Within PBEsol+DMFT at 600 K with a fixed double counting, paramagnetic, TiMnGe (P-62m) (double counting: fixed, bands: pbesol, kelvin: 600) is found to have a paramagnet's gap by DMFT of 0.0 eV, a lasting local moment by DMFT of 2.11 μB and an instantaneous local moment by DMFT of 2.77 μB.

Sc₃CrC₄ (P6₃/mmc) was studied in DFT-r2SCAN, where its bulk modulus equals 172 GPa.

V₂O₅ (P2₁/c) was studied in r2SCAN+rVV10, where its density equals 3.89 g/cm³, its energy above competing phases equals 80 meV/atom and its cohesive energy equals 5.84 eV/atom. Experiment gives V2O5 (Pmmn) a cohesive energy of 5.56 eV per atom. Experiment gives V2O5 (rhombic, Pmmn) a density of 3.357 g/cm³ (291 K).

Within r2SCAN+rVV10, Bi2NbO5 (P2/m) is found to have a volume of 15.9 Å³/atom.

K₃TmSb₂ (Ibam) was studied in DFT-r2SCAN, where its density equals 3.49 g/cm³ and its energy above competing phases equals -8 meV/atom.

Within DFT-r2SCAN, ZrSi₃ (Pmma) (NSP calculation) is found to have a density of 3.87 g/cm³, a cohesive energy of 5.38 eV/atom and a states at Fermi level of 0.164 per eV per atom.

KSrV₂O₅F (P4/mmm) was studied in DFT-r2SCAN, where its formation energy equals -2.88 eV/atom.

Mn₃Ru (P4/mmm) was studied in DFT-r2SCAN, where its calculated band gap equals 0.00 eV.